compound; system; theory; result
gaseous InF3(OMe2)⁻; doublet, in loosely held pieces, anion of: (dimethyl ether)trifluoroindium; ωB97X-D3(BJ); "shortest In-F distance 2.025 Å; In-O distance 4.602 Å"
gaseous InF2(OH); name: difluoro(hydroxo)indium; ωB97X-D3(BJ); "shortest In-F distance (center to ligand) 1.925 Å; longest In-F distance (center to ligand) 1.937 Å; In-O distance 1.952 Å; F-In-F angle 116 degrees; smallest F-In-O angle 121 degrees; largest F-In-O angle 123 degrees"